NbSe₄W in Pmmn, #59, W_Nb×, 24-atom cell, from the pure elements | PBE+D3(BJ) | defect formation energy 0.87 eV
NbVN2 in P-6m2, Ta substituting for Nb, 25% Ta | r²SCAN+rVV10 | electronic DOS in a window of about ±0.4 eV centered on the Fermi energy 0.166 states/eV per atom
NTiZr in Pmn2₁, #31, V_Ti×, 24-atom cell | LDA | electronic DOS in a window of about ±0.4 eV centered on the Fermi energy 0.654 states/eV per atom
2H-MoSe₂ in P6₃/mmc, #194, V_Se×, 24-atom cell | rev-vdW-DF2 | mean radial displacement of the defect's first coordination shell (positive outward) -0.046 Å | maximum host-atom displacement 0.054 Å
Ag₂SrTe₄Zr in Cmm2, #35, Ca_Ag, 1 in 8 | PBE | total spin magnetic moment of the cell 0.960 μ_B | maximum local spin moment 0.141 μ_B
InGaAsSb in R3m, (11-20) surface, 4.3 Å film | LDA | avg. NN distance rNN 2.495 Å | slab thickness between the outermost nuclei 3.109 Å | closest atom–atom distance 2.377 Å
alpha-Zr in P6₃/mmc, #194, (0001) surface plane, 15.4 Å film | WC | electronic DOS in a window of about ±0.2 eV centered on the Fermi energy 1.282 states/eV per atom
ordered SnPbSe₀.₅S₁.₅ in I4/mmm, #139 | PBEsol | density 6.747 g/cm³ | avg. NN distance rNN 2.916 Å | a-axis length 5.878 Å | cell length c 11.78 Å | average bond length from Se to its 6 closest atoms 2.964 Å | average bond length from S to its 6 closest atoms 2.934 Å
rock-salt TaC in Fm-3m, neutral Ta vacancy, 32-atom cell, C-rich | SevenNet-0 (machine-learned potential) | defect formation energy 1.79 eV
ordered LiBiSe₁.₅S₀.₅ in Imm2, #44, (100) surface plane, 8.4 Å film | LDA | avg. NN distance rNN 2.659 Å | slab thickness between the outermost nuclei 5.695 Å | closest atom–atom distance 2.588 Å
ordered Ca₃AsCl₁.₅Br₁.₅ in P4̄m2, #115, Te_Cl (site 2 of 2), 1 in 6 | PBEsol | theoretical largest gap near EF 1.440 eV | theoretical energy gap between occupied and unoccupied states 0.000 eV
Co₂FeSi₆ in P3̄m1, #164, (101̄0) surface plane, 6.5 Å film | PBEsol (remark: doubtful) | work function φ 4.78 eV